Ga4 La1 Pd1 Rh2 [R-3m, #166] was studied in DFT (r2SCAN), where its ρλ along the worst axis equals 28.8 ×10⁻¹⁶ Ω m².
Cu6 In1 Zn6 [Immm, #71] was studied in DFT (r2SCAN), where its ρλ along the worst axis equals 18.5 ×10⁻¹⁶ Ω m².
Al2 Sm1 Zn2 [I4/mmm, #139] was studied in DFT (r2SCAN), where its ρλ along the worst axis equals 23.7 ×10⁻¹⁶ Ω m².
Within DFT (r2SCAN), Au6 Cu1 Ga2 [C2/m, #12] is found to have a ρλ along the worst axis of 11.7 ×10⁻¹⁶ Ω m².